Computed values

PBE0-D3(BJ) predicts that the gas-phase reaction Ti(NHtBu)4 → Ti(NH2)(NHtBu)3 + Me2C=CH2 has an imaginary frequency of the transition state (absolute value) of 1170 1/cm, an internuclear distance of the partially broken C-H bond in the activated complex of 1.629 angstrom, an internuclear distance of the partially broken N-C bond in the activated complex of 1.550 angstrom and a r‡(N···H), forming of 1.165 angstrom.

PBE0-D3(BJ) predicts that the gas-phase reaction NbCl5 + NH3 → NbCl4(NH2) + HCl has an imaginary frequency of the transition state (absolute value) of 276 1/cm, an internuclear distance of the partially broken N-H bond in the activated complex of 1.603 angstrom, an internuclear distance of the partially broken Nb-Cl bond in the activated complex of 3.033 angstrom, a r‡(Cl···H), forming of 1.380 angstrom and a r‡(Nb···N), forming of 2.043 angstrom.

PBE0-D3(BJ) predicts that the gas-phase reaction BMe3 + HF → BMe2F + CH4 has an imaginary frequency of the transition state (absolute value) of 1075 1/cm, an internuclear distance of the partially broken F-H bond in the activated complex of 1.145 angstrom, an internuclear distance of the partially broken B-C bond in the activated complex of 1.745 angstrom, a r‡(C···H), forming of 1.392 angstrom and a r‡(B···F), forming of 1.697 angstrom.

PBE0-D3(BJ) gives the gas-phase reaction Sc(MeCp)3 → Sc(cyclo[C(CH2)CHCHCHCH])(MeCp) + cyclo[C(CH3)CHCH2CHCH] (remark: a bond opens before this saddle, over an unknown barrier) an imaginary frequency of the transition state (magnitude) of 1141 1/cm, a carbon-hydrogen distance in the activated complex (bond being broken) of 1.616 angstrom, a scandium-carbon distance in the activated complex (bond being broken) of 2.623 angstrom and a d(C–H) at the transition state for the incipient bond of 1.371 angstrom.

PBE0-D3(BJ) gives the gas-phase reaction In(vinyl)3 → InH(vinyl)2 + C2H2 an imaginary frequency of the transition state (absolute value) of 872 1/cm, an internuclear distance of the partially broken C-H bond in the activated complex of 1.788 angstrom, an internuclear distance of the partially broken In-C bond in the activated complex of 2.389 angstrom and a r‡(In···H), forming of 1.841 angstrom.

PBE0-D3(BJ) predicts that the gas-phase reaction TiBr4 + SiH4 → TiHBr3 + SiH3Br has an imaginary frequency of the transition state (absolute value) of 159 1/cm, an internuclear distance of the partially broken Si-H bond in the activated complex of 1.679 angstrom, an internuclear distance of the partially broken Ti-Br bond in the activated complex of 2.538 angstrom, a r‡(Ti···H), forming of 1.779 angstrom and a r‡(Br···Si), forming of 2.494 angstrom.

PBE0-D3(BJ) gives the gas-phase reaction CoCp(CO)2 + HF → CoF(CO)2 + CpH an imaginary frequency of the transition state (absolute value) of 768 1/cm, an internuclear distance of the partially broken F-H bond in the activated complex of 1.247 angstrom, an internuclear distance of the partially broken Co-C bond in the activated complex of 3.188 angstrom, a r‡(C···H), forming of 1.307 angstrom and a r‡(Co···F), forming of 1.875 angstrom.

PBE0-D3(BJ) predicts that the gas-phase reaction Nb(CH3O)5 → Nb(CH3O)3(HCHO) + CH3OH has an imaginary frequency of the transition state (magnitude) of 1298 1/cm, a carbon-hydrogen distance in the activated complex (bond being broken) of 1.41 angstrom, a niobium-oxygen distance in the activated complex (bond being broken) of 2.217 angstrom and a d(O–H) at the transition state for the incipient bond of 1.287 angstrom.

PBE0-D3(BJ) predicts that the gas-phase reaction cyclo[CH2CH2CH2CH2CHCH] → chd + H2 (chd: 1,3-cyclohexadiene) has an imaginary frequency of the transition state (magnitude) of 1055 1/cm, a carbon-hydrogen distance in the activated complex (bond being broken) of 1.627 angstrom and a H–H distance at the transition state (forming bond) of 0.906 angstrom.

PBE0-D3(BJ) gives the gas-phase reaction TaMe5 + H2O → TaMe4(OH) + CH4 an imaginary frequency of the transition state (absolute value) of 1077 1/cm, an internuclear distance of the partially broken O-H bond in the activated complex of 1.174 angstrom, an internuclear distance of the partially broken Ta-C bond in the activated complex of 2.431 angstrom, a r‡(C···H), forming of 1.436 angstrom and a r‡(Ta···O), forming of 2.175 angstrom.

PBE0-D3(BJ) gives the gas-phase reaction Mg(OtBu)2 + H2O → Mg(OH)(OtBu) + tBuOH an imaginary frequency of the transition state (absolute value) of 804 1/cm, an internuclear distance of the partially broken O-H bond in the activated complex of 1.184 angstrom, an internuclear distance of the partially broken Mg-O bond in the activated complex of 1.935 angstrom, a r‡(O···H), forming of 1.249 angstrom and a r‡(Mg···O), forming of 1.963 angstrom.

ωB97M-V predicts that the gas-phase reaction Hf(OEt)4 → HfH(OEt)3 + MeCHO has an imaginary frequency of the transition state (absolute value) of 108 1/cm, an internuclear distance of the partially broken C-H bond in the activated complex of 2.109 angstrom, an internuclear distance of the partially broken Hf-O bond in the activated complex of 2.376 angstrom and a r‡(Hf···H), forming of 1.907 angstrom.

PBE0-D3(BJ) predicts that the gas-phase reaction GeH3(NEt2) → GeH4 + EtN=CHMe has an imaginary frequency of the transition state (absolute value) of 905 1/cm, an internuclear distance of the partially broken C-H bond in the activated complex of 2.023 angstrom, an internuclear distance of the partially broken Ge-N bond in the activated complex of 1.998 angstrom and a r‡(Ge···H), forming of 1.908 angstrom.

PBE0-D3(BJ) gives the gas-phase reaction Mn(MeCp)(CO)3 + H2O → Mn(OH)(CO)3 + MeCpH an imaginary frequency of the transition state (absolute value) of 772 1/cm, an internuclear distance of the partially broken O-H bond in the activated complex of 1.378 angstrom, an internuclear distance of the partially broken Mn-C bond in the activated complex of 3.229 angstrom, a r‡(C···H), forming of 1.250 angstrom and a r‡(Mn···O), forming of 1.926 angstrom.

ωB97M-V gives the gas-phase reaction La(NMe2)3 + H2O → La(NMe2)2(OH) + HNMe2 an imaginary frequency of the transition state (absolute value) of 284 1/cm, an internuclear distance of the partially broken O-H bond in the activated complex of 1.080 angstrom, an internuclear distance of the partially broken La-N bond in the activated complex of 2.452 angstrom, a r‡(N···H), forming of 1.528 angstrom and a r‡(La···O), forming of 2.548 angstrom.

PBE0-D3(BJ) gives the gas-phase reaction Nb(OEt)5 → Nb(OH)(OEt)4 + C2H4 an imaginary frequency of the transition state (absolute value) of 1494 1/cm, an internuclear distance of the partially broken C-H bond in the activated complex of 1.270 angstrom, an internuclear distance of the partially broken O-C bond in the activated complex of 2.108 angstrom and a r‡(O···H), forming of 1.458 angstrom.